First-principles data

* Cr2Cu2As3O (P4/nmm): r2SCAN+rVV10 volume 15.8 Å³/atom
* C7H6ClNO3S (P21/c): r2SCAN+rVV10 volume 11.0 Å³/atom
* Ni2Pt6Ga (C2/m): DFT-r2SCAN volume 14.3 Å³/atom
* Sr3Ag2Sn7 (P2/m): DFT-r2SCAN volume 28.4 Å³/atom
* Rb2K2Au2O (Immm): DFT-r2SCAN volume 32.3 Å³/atom
* Y5Sc3As8 (R-3m): DFT-r2SCAN volume 23.1 Å³/atom
* Na4Ho3BiO8 (R-3m): DFT-r2SCAN volume 13.9 Å³/atom
* ZrTi2Pd4Sb4 (I-42m): DFT-r2SCAN volume 21.8 Å³/atom
* Fr2YbF6 (P-62m): DFT-r2SCAN volume 18.7 Å³/atom
* BaLaMn2O5 (P4/mmm): r2SCAN+U volume 13.8 Å³/atom
* Rh4Ir5 (Immm): DFT-r2SCAN volume 14.0 Å³/atom
* Rb2BaU2O7 (I4/mmm): r2SCAN+U volume 18.3 Å³/atom
* TiAuAl (F-43m): DFT-r2SCAN volume 18.6 Å³/atom
* BaCa5 (P-62m): DFT-r2SCAN volume 46.5 Å³/atom
* Cu2AgGa (Pmmn): DFT-r2SCAN volume 13.8 Å³/atom
* Ba2HfVS6 (Fm-3m): DFT-r2SCAN volume 23.1 Å³/atom